Computed values

formula  symmetry  method  result
terbium rhodium silicide TbRhSi3  I4mm  r²SCAN  nearest-neighbour bond length d(Rh–Si) 2.32 Å; nearest-neighbour bond length d(Tb–Si) 3.05 Å
mercury tantalum sulfide HgTaS2  R-3m  r²SCAN+rVV10  nearest-neighbour bond length d(Ta–S) 2.47 Å; NN Hg–Hg separation 3.34 Å
Rb2NaBAs2  C2/m  r²SCAN+rVV10  nearest-neighbour bond length d(B–As) 1.87 Å; nearest-neighbour bond length d(Na–As) 2.96 Å; nearest-neighbour bond length d(Rb–B) 3.28 Å
TiPd6Ag  P4/mmm  r²SCAN  NN Pd–Pd separation 2.72 Å; nearest-neighbour bond length d(Ti–Pd) 2.72 Å; nearest-neighbour bond length d(Pd–Ag) 2.77 Å
yttrium gold silicide Y3Au2Si4  C2/m  r²SCAN  NN Si–Si separation 2.32 Å; nearest-neighbour bond length d(Au–Si) 2.40 Å; nearest-neighbour bond length d(Y–Si) 3.07 Å
potassium iridium chloride KIrCl6  C2/c  r²SCAN+rVV10  nearest-neighbour bond length d(Ir–Cl) 2.28 Å; nearest-neighbour bond length d(K–Cl) 3.15 Å
BaSr2TiO5  Immm  r²SCAN  nearest-neighbour bond length d(Ti–O) 1.94 Å; nearest-neighbour bond length d(Sr–O) 2.50 Å; nearest-neighbour bond length d(Ba–O) 2.91 Å
lanthanum praseodymium zirconium oxide La3PrZr4O14  R-3m  r²SCAN  nearest-neighbour bond length d(Zr–O) 2.10 Å; nearest-neighbour bond length d(La–O) 2.34 Å; nearest-neighbour bond length d(Pr–O) 2.34 Å
Au2GeTe2  P21/c  r²SCAN+rVV10  nearest-neighbour bond length d(Au–Ge) 2.56 Å; nearest-neighbour bond length d(Au–Te) 2.63 Å
Hf2Fe2Ir2ZnAl  P-4m2  r²SCAN  nearest-neighbour bond length d(Hf–Ir) 2.67 Å; nearest-neighbour bond length d(Ir–Al) 2.67 Å; nearest-neighbour bond length d(Hf–Fe) 2.69 Å; nearest-neighbour bond length d(Fe–Zn) 2.70 Å
Bi6MgO8(SO4)2  C2  r²SCAN  nearest-neighbour bond length d(S–O) 1.46 Å; nearest-neighbour bond length d(Mg–O) 1.96 Å; nearest-neighbour bond length d(Bi–O) 2.11 Å
SrCuAtO6  P312  r²SCAN  nearest-neighbour bond length d(Cu–O) 1.99 Å; nearest-neighbour bond length d(At–O) 2.00 Å; nearest-neighbour bond length d(Sr–O) 2.54 Å
zirconium telluride ZrTe2  C2/m  r²SCAN+rVV10  nearest-neighbour bond length d(Zr–Te) 2.86 Å
Sr6N3HCl2  P-3m1  r²SCAN  nearest-neighbour bond length d(Sr–N) 2.60 Å; nearest-neighbour bond length d(Sr–H) 2.85 Å; nearest-neighbour bond length d(Sr–Cl) 3.12 Å
intermetallic Sc3HfCu2  P4/mmm  r²SCAN  nearest-neighbour bond length d(Sc–Cu) 2.79 Å; nearest-neighbour bond length d(Sc–Hf) 3.20 Å
zirconium zinc boride Zr2ZnB2  Cmmm  r²SCAN  NN B–B separation 1.78 Å; nearest-neighbour bond length d(Zr–B) 2.48 Å; nearest-neighbour bond length d(Zn–B) 2.69 Å
calcium palladium nitride Ca8PdN4  F-43m  r²SCAN  nearest-neighbour bond length d(Ca–N) 2.45 Å; nearest-neighbour bond length d(Ca–Pd) 2.65 Å
scandium zirconium osmium silicide Sc2ZrOs3Si3  Amm2  r²SCAN  nearest-neighbour bond length d(Os–Si) 2.43 Å; nearest-neighbour bond length d(Sc–Si) 2.69 Å; nearest-neighbour bond length d(Zr–Si) 2.72 Å
Fr4CuSb2Cl12  C2/m  r²SCAN+rVV10  nearest-neighbour bond length d(Cu–Cl) 2.33 Å; nearest-neighbour bond length d(Sb–Cl) 2.47 Å; nearest-neighbour bond length d(Fr–Cl) 3.61 Å
ScTi2  Cmcm  r²SCAN  NN Ti–Ti separation 2.84 Å; nearest-neighbour bond length d(Sc–Ti) 3.05 Å
titanium germanide Ti3Ge  Pm-3m  r²SCAN  nearest-neighbour bond length d(Ti–Ge) 2.83 Å; NN Ti–Ti separation 2.83 Å
ScMo2O6  P21  r²SCAN+U  nearest-neighbour bond length d(Mo–O) 1.88 Å; nearest-neighbour bond length d(Sc–O) 2.06 Å
Rb5OIBr2  Immm  r²SCAN+rVV10  nearest-neighbour bond length d(Rb–O) 2.68 Å; nearest-neighbour bond length d(Rb–Br) 3.38 Å; nearest-neighbour bond length d(Rb–I) 3.92 Å
intermetallic Ba6IrPt  R-3  r²SCAN  nearest-neighbour bond length d(Ba–Ir) 3.08 Å; nearest-neighbour bond length d(Ba–Pt) 3.18 Å
intermetallic Cu2AgSn  Fm-3m  r²SCAN  nearest-neighbour bond length d(Cu–Ag) 2.73 Å; nearest-neighbour bond length d(Cu–Sn) 2.73 Å
Li8Sb2Te  Immm  r²SCAN  NN Li–Li separation 2.70 Å; nearest-neighbour bond length d(Li–Sb) 2.79 Å; nearest-neighbour bond length d(Li–Te) 2.79 Å
NaCl-type AmTe  -  r²SCAN+rVV10  nearest-neighbour bond length d(Am–Te) 3.21 Å
strontium iron chromium oxide SrFeCr2O8  C2/m  r²SCAN+U  nearest-neighbour bond length d(Cr–O) 1.62 Å; nearest-neighbour bond length d(Fe–O) 2.02 Å; nearest-neighbour bond length d(Sr–O) 2.59 Å
(O2)Zn2F5  Cmmm  r²SCAN  NN O–O separation 1.15 Å; nearest-neighbour bond length d(Zn–F) 1.96 Å
Li2CoP4O12  C2/c  r²SCAN+U  nearest-neighbour bond length d(P–O) 1.48 Å; nearest-neighbour bond length d(Li–O) 1.93 Å; nearest-neighbour bond length d(Co–O) 2.06 Å
intermetallic Rh7In  Fm-3m  r²SCAN  nearest-neighbour bond length d(Rh–In) 2.73 Å; NN Rh–Rh separation 2.73 Å
C13H17FO2  C2  r²SCAN+rVV10  nearest-neighbour bond length d(H–O) 0.98 Å; nearest-neighbour bond length d(C–H) 1.08 Å; nearest-neighbour bond length d(C–F) 1.35 Å; NN C–C separation 1.38 Å; nearest-neighbour bond length d(C–O) 1.41 Å